DFT results

With OFR2, we obtain for orthorhombic Ti2VHfN4 (Pmm2) a volume of 10 Å³/atom.
Calculations on KAu3S2 (P-3m1) with PBEsol (remark: doubtful: two programs disagree under PBEsol) yield an electron band mass of 0.34 mₑ.
With GAM, we obtain for LaIrNi (P-6m2) a (ρλ)_ab of 76.24 10⁻¹⁶ Ω m², a ρλ along the c-axis of 51.84 10⁻¹⁶ Ω m², a Hill-averaged Poisson ratio of 0.334, a longitudinal sound velocity vl (polycrystalline) of 3.677 km/s, an aggregate shear-wave velocity VS of 1.836 km/s and a ΘD (elastic) of 222.0 K.
With MACE-MPA-0 (machine-learned potential), we obtain for monoclinic Al3P2As (Cm) a lowest q = 0 optical phonon frequency ν_opt (minus sign if imaginary) of 81.74 1/cm.
Calculations on AlN (uniaxial strain ε = -0.5% along [0001]) with HSE06 yield a computed band gap of 5.6 eV. In experiments on unstrained AlN (2H, P63mc), the band gap is 6.2 eV (direct).
Calculations on tetragonal NbAlO4 (I4_1md) ([001], [100] shear strain component = +2.25%) with PBEsol yield a lowest q = 0 optical phonon frequency ν_opt (minus sign if imaginary) of 66.28 1/cm.
Calculations on rhombohedral IrLa2Ba (R3m) with PBEsol yield a ΔEf of -0.4 eV per atom.
With HSE12s, we obtain for tetragonal CoFeBaP2 (I-4m2) a computed band gap of 0.0 eV.
With HSE06, we obtain for rhombohedral BiLa6O12 (R-3) a computed band gap of 0.0 eV.
Calculations on CrVO4-type VInO4 (uniaxial strain ε = -1.6% along [100]) with PBEsol yield a computed direct band gap of 3.162 eV.
With LDA, we obtain for tetragonal GaBP2 (P-4m2) ((110) in-plane biaxial strain of -1.2%) a strain-induced change in total energy of 3.307 meV/atom and a mean in-plane stress σ∥ (positive = tensile) of -2.952 GPa.
With HISS, we obtain for Ag2NiSi (P63/mmc) an electronic DOS in a window of about ±0.2 eV centered on the Fermi energy of 0.280 states/eV per atom.
Calculations on tetragonal Li2GeMoN4 (I-4) ((001) in-plane biaxial strain of +1%) with HSE06 yield a lowest q = 0 optical phonon frequency ν_opt (minus sign if imaginary) of 249.9 1/cm.
With mTASK, we obtain for rhombohedral Al3Ga4NP6 (R3m) a computed direct band gap of 1.909 eV.
With HSE06, we obtain for orthorhombic RuPdSrGe2 (F222) a volume of 19 Å³/atom.
Calculations on orthorhombic PtMo3Ti4 (Pmmm) with MACE-MPA-0 (machine-learned potential) yield a G_VRH of 48.05 GPa, a Young's modulus (Voigt–Reuss–Hill average) of 131.1 GPa, a Hill-averaged Poisson ratio of 0.364, a longitudinal sound velocity vl (polycrystalline) of 5.022 km/s, an aggregate shear-wave velocity VS of 2.324 km/s and a ΘD (elastic) of 311.0 K.
Calculations on tetragonal RhFr2F5 (P4/mmm) with LDA yield a net magnetic moment μ of 0.0 Bohr magnetons per atom.
Calculations on Mg6TlGaN (F-43m) with PET-OMat-S (machine-learned potential) yield a bulk modulus of 49 GPa.
With HSE06, we obtain for monoclinic Zn3PbSSe3 (Cm) (in the HgZn3SSe3 lattice) a computed direct band gap of 2.413 eV.
Calculations on hexagonal LuCsSe2 (P6_3/mmc) with r2SCAN (remark: without LO-TO splitting) yield a maximum zone-center phonon frequency (no LO-TO splitting) of 196 1/cm.
With HSE06, we obtain for orthorhombic ordered Cd0.25Hg0.5Zn0.25Te (Pmm2) a volume of 34 Å³/atom.
Calculations on tetragonal In2Te5 (I4/m) ((001) in-plane biaxial strain of -3%) with HSE06 yield a computed band gap of 1.4 eV.
Calculations on cubic WZrK2O6 (Fm-3m) with MS-B86bl yield a ΔEf of -2.4 eV per atom.
With r2SCAN+rVV10, we obtain for ZrWIr6 (P4/mmm) (on the lattice of TaWIr6) an electronic DOS in a window of about ±0.2 eV centered on the Fermi energy of 0.333 states/eV per atom.
With r2SCAN+D3(BJ), we obtain for tetragonal BeTe (P4_2/mnm) a ΔEf of -0.4 eV per atom.
Calculations on tetragonal Cu2V3 (I4/mmm) with rev-vdW-DF2 yield an electronic DOS in a window of about ±0.4 eV centered on the Fermi energy of 0.789 states/eV per atom.
Calculations on monoclinic RhSi (P2_1/c) with r2SCAN yield a mean distance between the rhodium site and the 13 closest atoms of 2.720 Å.
Calculations on orthorhombic AuMg2Eu (Cmcm) with r2SCAN yield an electronic DOS in a window of about ±0.4 eV centered on the Fermi energy of 1.583 states/eV per atom, a spin polarization near the Fermi level of 69.18 % and a maximum local spin moment of 6.909 μ_B.
Calculations on cubic Ag4PdY (F-43m) (in the CaPdAg4 lattice) with HSE06 yield an electronic DOS in a window of about ±0.2 eV centered on the Fermi energy of 0.601 states/eV per atom.
With HSE06, we obtain for CsKGa2Pb2 (P4mm) (remark: doubtful: it relaxed to a cell whose proportions differ from the given one's by over 8%) a bulk modulus of 13 GPa.
Calculations on CsAgF2 (R-3m) (on the lattice of RbAgF2) with r2SCAN+D4 yield a computed direct band gap of 4.195 eV.
Calculations on triclinic ZnAlSn6Ca4 (P1) with HISS yield a volume of 27 Å³/atom.